Simulation summary

| compound | space group | method | remark | formation energy [eV/atom] |
|---|---|---|---|---|
| tetragonal ordered InAs0.5Sb0.5 | P-4m2, #115 | SCAN | - | -0.24 |
| In2TeS | Ama2 | LDA | - | -0.35 |
| monoclinic ordered InP0.75As0.25 | Cm, #8 | PBEsol | - | -0.20 |
| Tl2InGaSe4 | I-42m | MACE-MPA-0 (machine-learned potential) | - | -0.56 |
| triclinic ordered Ge0.5Sn0.5Si2N4 | P1, #1 | PBEsol | doubtful | -0.72 |
| W2S3Se | P-3m1 | LDA | doubtful: it includes the strain energy of another functional's geometry | -0.92 |
| tetragonal Ni6SbS2 | I4mm, #107 | r²SCAN | doubtful: it includes the strain energy of another functional's geometry | -0.24 |
| Mo2S3Se | Pmc21 | r2SCAN+rVV10 | doubtful: it includes the strain energy of another functional's geometry | -0.97 |
| InGa3S4 | P3m1 | PBE+D3(BJ) | - | -0.67 |
| trigonal ordered TiReS0.5Se3.5 | P3m1, #156 | rev-vdW-DF2 | - | -0.63 |
| monoclinic GeSi2N4 | P21/m, #11 | PBE | - | -0.79 |
| orthorhombic InAl6P5As2 | Imm2, #44 | optB88-vdW | doubtful: it includes the strain energy of another functional's geometry | -0.62 |
| trigonal ordered Ti1.5Hf1.5AlC2 | P-3m1, #164 | rev-vdW-DF2 | - | -0.87 |
| trigonal ordered In0.5Ga0.5P0.5As0.5 | P3m1, #156 | PBEsol | doubtful: it includes the strain energy of another functional's geometry | -0.21 |
| orthorhombic Ba6VMn3O14 | Amm2, #38 | PBE+U | - | -2.66 |
| tetragonal Ba2ScNbO6 | P4/mmm, #123 | SevenNet-0+D3(BJ) (machine-learned potential) | - | -3.15 |